Simulation summary

Q: What does r2SCAN give for Cr substituting for Nb in NbW7 in P4/mmm (1 in 4)?
A: The ΔE_sub is 0.99 eV.

Q: What does r2SCAN give for Mg4La2PtCu in Amm2?
A: The average volume per atom is 23.4 Å³/atom.

Q: What does PET-MAD-S 1.6 (machine-learned potential) give for tetragonal MoPt₂Ag in P4/mmm?
A: The formation enthalpy is -0.22 eV atom⁻¹.

Q: What does r2SCAN+D3(BJ)-ATM give for Sc(Ca) (8-fold site) in orthorhombic Ca₃C₃Cl₂ in Cmcm (sublattice concentration 1/12)?
A: The net spin magnetisation per cell is 1 Bohr magnetons and the largest atomic spin magnetic moment is 0.311 Bohr magnetons.

Q: What does PBEsol give for neutral V(Si) (site 1 of 3) in tetragonal Ca₂TaPt₃Si₄ in P4̄m2 (40-atom cell, chemical potentials of the pure elements)?
A: The defect formation energy is 1.49 eV.

Task: estimate the PBEsol result for orthorhombic InAl₄As₃Sb₂ in Imm2.
Answer: bulk modulus 61 GPa

Q: What does r2SCAN give for RhPt2Cu8 in C2/m?
A: The shortest interatomic distance is 2.489 angstrom.

Task: estimate the HSE06 result for the (1 1 0) surface of tetragonal CaCuAs in I4₁md (d_slab = 4.3 Å) (remark: doubtful: it includes the strain energy of another functional's geometry).
Answer: surface energy γ 0.81 J/m^2

Q: What does LDA give for tetragonal MnFe₃ in P4/mmm?
A: The computed band gap is 0.00 eV.

Task: estimate the r2SCAN result for neutral V(Al) in monoclinic HAlSO₅ in C2/c (32-atom supercell).
Answer: net spin magnetisation per cell 3 Bohr magnetons and largest atomic spin magnetic moment 0.721 Bohr magnetons

Task: estimate the vdW-DF-cx result for Pt substituting for Pd (next to 3 Ge and 9 Pd) in Pd25Ge9 in P-3 (1 in 25).
Answer: density of states N(E) averaged over approximately EF ± 0.4 eV 0.442 states/eV per atom

Q: What does OFR2 give for La2Pt4SnSi3 in P-4m2?
A: The density of states N(E) averaged over approximately EF ± 0.4 eV is 0.508 states/eV per atom.